First-principles data

interfacial Si dangling bond (O₂Si back-bonds) at the Si(111)/SiO2 interface, 1.4 Å into the amorphous SiO2 from interface 1, total charge 0, reaction: Si• + H2 → Si-H + H / DFT-r2SCAN (remark: one path at one site in one model; the released atom ends up bonded, not free; an end point may not be fully relaxed; the same calculation in HSE06 missed its lab check) / initial-state energy relative to the isolated neutral dangling bond and gas-phase H2 0.06 eV / reaction energy for infinitely separated reactants and products 0.83 eV
gaseous MoS2⁺, doublet, cation of: molybdenum disulfide / ωB97X-D3(BJ) / ω_harm (mode 1 of 3, numbered by increasing wavenumber) 226 1/cm / ω_harm (mode 2 of 3, numbered by increasing wavenumber) 610 1/cm / ω_harm (mode 3 of 3, numbered by increasing wavenumber) 625 1/cm
gas-phase dissociative electron attachment e⁻ + GeMe3(NHtBu) → GeMe3 + NHtBu⁻ / B2GP-PLYP-D3(BJ)//ωB97X-D3(BJ) (remark: not checked against measurements) / thermodynamic energy threshold E_thr at 0 K 2.84 eV
amorphous SiC:H dielectric whose H atomic fraction is 42% (represented by Si40C44H60), one triplet O2 molecule, most favorable site in one cell, center to nearest glass atom 2.24 Å before insertion, shortest contact after insertion 2.32 Å for O–H / rev-vdW-DF2 on r2SCAN+rVV10 geometries (remark: not checked against measurements; the glass is a bond-switching model; the search can miss sites where the gas takes an electron or reacts) / incorporation energy E_inc (free-gas reference, negative means bound) -0.12 eV
low-density amorphous structure of InGaZnO4 at 5.53 grams per cubic centimetre, O atom (of a hydroxyl; neighbours Zn at 1.96 Å (which has 4 O), Zn at 2.10 Å (4 O), Zn at 2.20 Å (5 O); H at 0.966 Å; 0.97 Å from the defect) at interstitial H (charge -1; as a hydroxyl; nearest metals Zn at 2.5 Å, Zn at 2.5 Å, Zn at 2.7 Å, Zn at 3.2 Å and Zn at 3.6 Å) / LAK ΔSCF on r2SCAN geometries (remark: a learned potential made the glass; it may ionize in a larger cell; metals trap two of the electrons, and in HSE06 such forms are almost never as stable as charge +1; includes a lasting rearrangement of the glass; without the cell's charged background, about 0.2 eV higher per unit of positive charge) / O 1s chemical shift in binding energy, referenced to the average of all O sites in the defect-free film 0.88 eV
Si [No. 227], ordered O-for-Si substitution (1 per 16 Si sites), neutral Imm2 Si15O cell, uniaxial tension along [111], other stress components relaxed / HSE06 on r2SCAN geometries (remark: not checked against measurements; the cell distorts with no load, and only one orientation of that was followed; earlier instabilities weren't tested) / ideal tensile strength estimated at the r2SCAN peak strain 18.7 GPa
a-InGaZnO (In:Ga:Zn = 1:3:6), O atom (neighbours Zn at 1.90 Å (which has 4 O), Zn at 1.97 Å (4 O), Zn at 2.00 Å (4 O), Zn at 2.09 Å (5 O); 3.06 Å from the defect) at an O vacancy holding one H (charge -1; as H on metal; the missing O was bonded to 2 Ga and 2 Zn; nearest metals Ga at 1.3 Å, Zn at 1.8 Å, Zn at 2.0 Å, Zn at 3.1 Å and Ga at 3.6 Å) / HSE06 ΔSCF on r2SCAN geometries (remark: not checked against measurements; a learned potential made the glass; metals trap two of the electrons, and in HSE06 such forms are almost never as stable as charge +1; includes a lasting rearrangement of the glass; without the cell's charged background, about 0.2 eV higher per unit of positive charge) / O 1s chemical shift in binding energy, referenced to the average of all O sites in the defect-free film -0.22 eV
MnP-type NiSi(010) / CsCl-type RhAl(110) junction, bottom-to-top order, 4:9 surface-cell match, maximum strain 2.1%, 9° twist between close-packed rows of successive crystals / LAK + Landauer transport (remark: the same calculation in r2SCAN missed its lab check on sharp joins of pure metals; an idealized interface) / specific resistance (resistance × area) 2.64 fΩ m² / average electron reflection probability R from the lower NiSi side 62.2 % / mean electron reflection probability for incidence from the upper RhAl 46.5 % / Landauer conductance per unit area 0.2061 ×10¹⁵ S/m²
cubic Mo [No. 229], freestanding nanowire (growth direction [100], diameter 0.44 nm), 3 atoms per unit cell / PBEsol + non-self-consistent spin-orbit coupling on rescaled r2SCAN geometries (remark: partly reconstructed from the ideal cut; run without spin, though it may be magnetic) / DOS at EF 1.58 states/(eV atom)
a-InGaZnO (In:Ga:Zn = 1:1:2), O atom (bonded to 2 In and 1 Ga at 1.85 to 2.15 Å), defect-free quenched configuration #2 / r2SCAN with semicore states (remark: such values missed their lab check; a learned potential made the glass) / ¹⁷O quadrupole coupling C_Q (eQV_zz/h) 4.32 MHz
amorphous SiO2 with 4.1 OH/nm², reaction O-H* + AlMe2(OiPr) → O-AlMe2* + iPrOH (AlMe2(OiPr) = isopropoxodimethylaluminium) at a full inhibitor layer of bis(dimethylamino)dimethylsilane (bound by SiMe2(NMe2)2 + H* → SiC4H12N* + C2H7N; 2.1 per nm²), 1.45 nm² surface unit cell, gas-phase pressure of 10 Pa / transition-state theory on optB88-vdW//r2SCAN+rVV10 (remark: not checked against measurements; from a constrained structure, not a true saddle; one patch of a glass that a learned potential made; the slab has a lower form; the top may be a constrained point on the way into the layer; with estimated vibrations) / log10 of the net rate per site in s⁻¹ at 150 °C, ignoring competing reactions 4.3 / log10 of the net rate per site in s⁻¹ at 250 °C, ignoring competing reactions 3.6 / log10 of the net rate per site in s⁻¹ at 350 °C, ignoring competing reactions 2.6
the reaction W(Cp)* + H* → W* + CpH* on W(110) / RPBE//rev-vdW-DF2 (remark: this method puts whole depositions too far uphill) / ΔE_rxn (species adsorbed separately) 1.14 eV
amorphous WO3 with 4.1 OH per nm² (a model of tungsten's native oxide), reaction O-H* + MoCl5 → O-MoCl4* + HCl at a full inhibitor layer of (dimethylamino)trimethylsilane (bound by SiMe3(NMe2) + H* → SiC3H9* + C2H7N; 2.7 per nm²), less one molecule per cell,, 1.46 nm² cell, gas at 10 Pa / transition-state theory on r2SCAN+rVV10 (remark: not checked against measurements; from a constrained structure, not a true saddle; may be too low, as electrons probably enter the slab's coarsely sampled conduction band; one patch of a glass that a learned potential made; with estimated vibrations) / Arrhenius activation energy of the reaction from the adsorbed state at 400 °C 1.49 eV / log10(ν / s⁻¹) of the reaction out of the adsorbed state at 400 °C 13.2 / log10 of the surface reaction rate constant relative to the adsorbed state, k in s⁻¹, T = 400 °C 2.0 / base-10 logarithm of the reactive sticking coefficient, 400 °C -9.4
capture of a free electron by vapor-phase TiF2(NH3) with dissociation to TiF2⁻ + NH3 / PBE0-D3(BJ)//ωB97X-D3(BJ) (remark: not checked against measurements) / thermodynamic energy threshold E_thr at 0 K 0.39 eV
beta-Si3N4 [No. 176], B–C complex (BSi–CN), charge -1, spin 1/2, on the N site with 3 Si at a mean 1.73 Å, about Cs symmetry, nucleus: B with 3 N at 1.62 Å and 1 C at 1.64 Å, part of the defect, 1.64 Å from the atom with the most spin / DFT-HSE06 / nuclear quadrupole coupling constant of ¹¹B -1.12 MHz / η 0.13 / net spin within the atom's Voronoi cell -0.003 electrons / integrated s spin density inside the atomic PAW sphere -0.005 electrons / atomic p spin population ρp (PAW sphere) -0.014 electrons
bare NiSi(010), in the setting Pnma, whose b is the shortest axis, C atom (in C4F5; bonded to 2 F and C, and to Si of the surface) of reacted hexafluorobutadiene (split into C4F5 (on Ni and Si) and F (on Si)), coverage 0.89 per nm² / PBEsol ΔSCF on r2SCAN+rVV10 geometries (remark: its lab check passed, but had no case like this; the thin slab distorts; the surface is metastable, as it has a lower form; other products may be lower) / binding energy Eb of the carbon 1s level with respect to the Fermi energy after calibration to one experimental line 287.70 eV
amorphous In-Ga-O with In:Ga = 1:1, O atom (bonded to 1 In and 3 Ga at 1.89 to 2.18 Å), defect-free quenched configuration #3 / HSE06 on r2SCAN geometries (remark: such values missed their lab check; a learned potential made the glass; the sign means little, as η is near 1) / ¹⁷O quadrupole coupling C_Q (eQV_zz/h) 2.85 MHz
Ta(NtBu)(NEt2)3 adsorbed on bare monoclinic HfO2(-111), molecularly adsorbed at 0.57 per nm² / HSE06-D3//r2SCAN+rVV10 (remark: not checked against measurements) / ΔE_ads (negative means binding) -2.99 eV
zinc-blende GaP, C substitutional on Ga (CGa), μi = μi(pure element) for every species / r2SCAN with HSE06 band edges (remark: not checked against measurements) / defect formation energy E^f for a mid-gap Fermi level 4.96 eV / thermodynamically stable charge state at EF = E_VBM + Eg/2 0.00 e
bare (111) surface of cubic bixbyite In2O3, S atom (in C2H5S; bonded to C, and to 2 In of the surface) of reacted EtSH (split into C2H5S (on In) and H (on O)), θ = 0.56 nm⁻² / r2SCAN ΔSCF on r2SCAN+rVV10 geometries (remark: not checked against measurements; other products may be lower) / S 2p3/2 binding energy shift vs. S bound to H and C in gaseous EtSH -2.14 eV / initial-state part of the S 2p3/2 shift (relative to S bonded to H and C in gaseous EtSH) 0.27 eV / final-state (screening) part of the S 2p3/2 shift (relative to S bonded to H and C in gaseous EtSH) -2.41 eV
orthorhombic TiSi2 [No. 70], vacancy-mediated migration of Pt, substituting for Si, as a complex with a vacant Si site, axes ordered a < b < c / optB86b-vdW on r2SCAN geometries (remark: the same calculation in r2SCAN missed its lab check; an upper bound) / extrinsic diffusion activation energy (fixed vacancy concentration) 0.22 eV
thermal ALD of Al3Ti on Al-terminated Al3Ti(110) from Ti(CH3CH(CH3)O)4, then AlH(CH3)2, doses: 10 Pa for 2 s then 100 Pa for 10 s, with 5 s purges / a mean-field microkinetic model on RPBE//rev-vdW-DF2 (worse than guessing on published processes) (remark: this model missed its lab check; the model has no sink for the precursor's carbon, so any that stays limits growth; saturation is unsure, as dense layers rebuild the surface; the cycles deposit an excess of the co-reactant's metal; the co-reactant alone keeps depositing its own metal) / net growth per cycle (GPC) of Al at 100 °C 530 atoms/nm² / net growth per cycle (GPC) of Ti at 100 °C 0.00 atoms/nm² / net growth per cycle (GPC) of Al at 400 °C 25000 atoms/nm² / net growth per cycle (GPC) of Ti at 400 °C 0.00 atoms/nm²
the gas-phase ion-pair formation e⁻ + SiOF → SiF⁺ + O⁻ + e⁻ / ωB97M-V//ωB97X-D3(BJ) (remark: not checked against measurements) / thermodynamic energy threshold E_thr at 0 K 11.29 eV
orthorhombic Ni3Sb [No. 59], upper face (001), I along [100], single grain, diffuse surfaces (p = 0), lattice parameters with a less than b / r2SCAN + a Boltzmann size-effect model (remark: not checked against measurements; its bulk resistivity comes from a calculation that missed its lab check) / electrical resistivity at T = 295 K for a square cross-section interconnect line with 5 nm width 20.2 μΩ cm / electrical resistivity at T = 295 K for a square cross-section interconnect line with 10 nm width 14.4 μΩ cm / electrical resistivity at T = 295 K for a square cross-section interconnect line with 20 nm width 11.5 μΩ cm
Pt_Ta defect 1.3 Å beneath the Al-terminated (110) surface of Al3Ta / r2SCAN+rVV10 on rescaled rev-vdW-DF2 geometries (remark: the same calculation in rev-vdW-DF2 missed its lab check on pure metals) / E_sub (Pt replacing Ta, solid Pt and Ta as references) -0.01 eV / E_segr from a like site at 4.0 Å depth to this site (negative if exothermic) 0.04 eV
amorphous Al2O3 with 7.2 OH/nm², reaction Mo(CO)6 → Mo(CO)5* + CO at a full inhibitor layer of methanethiol (bound by MeSH + OH* → CH3S* + H2O; 4.5 per nm²), A = 1.11 nm² per cell / rev-vdW-DF2//r2SCAN+rVV10 (remark: not checked against measurements; from a constrained structure, not a true saddle; one patch of a glass that a learned potential made; the slab has a lower form) / ΔE‡ relative to the separated reactants 2.25 eV / activation barrier relative to the adsorbed state 2.79 eV
w-Al0.67Sc0.33N with 4.17% of the anion sites occupied by C and 4.17% by O, cell and ions relaxed to zero stress, single Al32Sc16C2N44O2 SQS cell / DFT-r2SCAN / basal-plane static dielectric constant at fixed strain 9.61 / static dielectric constant along c at fixed strain 14.09
a-InGaZnO (In:Ga:Zn = 1:2:1), Ga atom (bonded to 4 O at 1.81 to 1.92 Å), defect-free quenched configuration #1 / LAK on r2SCAN geometries (remark: such values missed their lab check; a learned potential made the glass; the sign means little, as η is near 1) / ⁷¹Ga quadrupolar coupling constant C_Q 20.7 MHz
O-covered TiN(100) at a coverage of 5.6 O atoms/nm², starting from the clean surface, reaction H2O(g) → O(surface) + H2(g), surface area of 0.71 nm² per cell / r2SCAN+rVV10 (remark: not checked against measurements; a rebuilt layer, which a real surface needn't reach) / integral reaction energy at this coverage, averaged from zero coverage -0.99 eV
hydrolytic cleavage of the zirconium–oxygen bond of the ZrO2 model compound Zr(OH)3-OZr(OH)3 by H2O in an aqueous medium, +3 explicit H2O, pure H2O, hydrolysis / LC-ωPBE-D3(BJ)/SMD//B3LYP-D4 (remark: this method missed its lab check; the metal has fewer neighbors than in many solids, so may react far more easily than its film; the metal may hold too few waters; ωB97M-V's barriers on metals are below measured ones; forms with a further bridge, which can be much lower, were left out) / Gibbs free energy barrier at 25 °C (largest rise from the reactants or any preceding minimum) 54.3 kJ mol⁻¹ / log10 k (Eyring, per bond, k in s⁻¹, 25 °C, pure water) 3.3
single Cu adatom at a B step (with a triangular microfacet) of fcc Co(111) / r2SCAN+rVV10 (remark: this method missed its lab check on barriers) / terrace migration energy for hopping, upper terrace 0.061 eV / step-edge diffusion barrier (hopping along the step's foot) 0.260 eV / descent saddle-point energy for the hop mechanism, relative to the upper-edge adsorption site 0.517 eV / Ehrlich–Schwöbel barrier via hopping (saddle-point energy at the step minus that on the terrace) 0.499 eV / step-edge exchange barrier for downward transport, referenced to the adatom at the upper edge 0.210 eV / EES (exchange), descent saddle relative to terrace saddle 0.192 eV
bare Ru(0001), reaction [C5H7O2]* + Ru(dmbd)(CO)3 → [C5H7O2]Ru(dmbd)(CO)2* + CO (Ru(dmbd)(CO)3 = tricarbonyl(2,3-dimethylbutadiene)ruthenium) at a full inhibitor layer of acetylacetone (enol) (bound by Hacac → C5H7O2* + ½ H2; 2.5 per nm²), less one molecule per cell,, 1.57 nm² cell, gas at 10 Pa / transition-state theory on rev-vdW-DF2//r2SCAN+rVV10 (remark: not checked against measurements; a spectator ligand has slipped on or left its metal; from a constrained structure, not a true saddle; other bonds change too; the product can fall back, so it assumes a further step that takes 1 s; the products lie above the transition state; the top may be a constrained point on the way into the layer; with estimated vibrations) / log10 of the net rate per site in s⁻¹ at 150 °C, ignoring competing reactions -1.5 / log10 of the net rate per site in s⁻¹ at 250 °C, ignoring competing reactions -4.1 / log10 of the net rate per site in s⁻¹ at 350 °C, ignoring competing reactions -5.8